First-principles data

Task: estimate the GGA-PBEsol result for Co2NiSi6 (P-3m1) (-1.5% biaxial strain in the (0001) plane, other dimensions held).
Answer: mean distance to the nearest neighbour 2.266 Å, shortest distance from Si to its first shell of neighbours 2.251 Å and longest distance from Si to its first shell of neighbours 2.642 Å

Task: estimate the r²SCAN result for monoclinic TiTa2NbC4 (No. 10) (+1.5% (001) biaxial strain, out-of-plane dimension fixed).
Answer: mean distance to the nearest neighbour 2.236 Å, shortest distance from Ta to its first shell of neighbours 2.230 Å and longest distance from Ta to its first shell of neighbours 2.249 Å